Calculated properties

* CsAuS (Cmcm): r2SCAN+rVV10 with independent particles and HSE06's gap, at 589 nm Δn at 589 nm (for hν < direct E_g) 0.416, n at 589 nm (for ħω < direct E_g) 2.24
* Al₃AsSe₂S (Amm2): r2SCAN+rVV10 with independent particles and HSE06's gap, at 589 nm Δn at 589 nm (for hν < direct E_g) 0.015, n at 589 nm (for ħω < direct E_g) 2.53
* Rb₂CdTiSe₄ (Fddd): r2SCAN with independent particles and HSE06's gap, at 589 nm Δn at 589 nm (for hν < direct E_g) 0.138, n at 589 nm (for ħω < direct E_g) 2.26
* K₂SeF₆ (P3̄m1): r2SCAN with independent particles and HSE06's gap, at 589 nm Δn at 589 nm (for hν < direct E_g) 0.026, n at 589 nm (for ħω < direct E_g) 1.66
* SiClF₂ (P1̄): r2SCAN+rVV10 with independent particles and HSE06's gap, at 589 nm Δn at 589 nm (for hν < direct E_g) 0.206, n at 589 nm (for ħω < direct E_g) 1.70
* KBr₂Cl (P4/mmm), gap: HSE06, wavelength: 589, thickness: 500: r2SCAN+rVV10 with independent particles and HSE06's gap, at 589 nm Δn at 589 nm (for hν < direct E_g) 1.236
* MgAl₂S₄ (R3̄m): r2SCAN+rVV10 with independent particles and HSE06's gap, at 589 nm Δn at 589 nm (for hν < direct E_g) 0.066, n at 589 nm (for ħω < direct E_g) 2.25
* Tc₄O₁₁F₆ (P1̄): r2SCAN+rVV10 with independent particles and HSE06's gap, at 589 nm Δn at 589 nm (for hν < direct E_g) 0.433, n at 589 nm (for ħω < direct E_g) 2.41